First-principles data

crystal & case & method & remark & Hf 4f7/2 chemical shift referenced to the substrate's own Hf 4f7/2 line [eV] & initial-state part of BE(Hf 4f7/2) − BE(substrate Hf 4f7/2) [eV] & relaxation contribution to the Hf 4f7/2 chemical shift with respect to the substrate peak [eV] \\
\hline
amorphous HfO2 with 6.7 F per nm² & surface Hf atom (bonded to 5 F and O, and to Cl of the adsorbate; 1.8 Å below the adsorbate-free surface's top heavy atom) beside intact adsorbed ZrCl4, coverage 0.84 per nm² & r²SCAN ΔSCF on r²SCAN+rVV10 geometries & its lab check passed, but had no case like this; one small patch, and a learned potential made the glass; the surface is metastable, as it has a lower form; a bond of the surface opens; less sure for a transition metal in a compound & 1.21 & 0.62 & 0.59 \\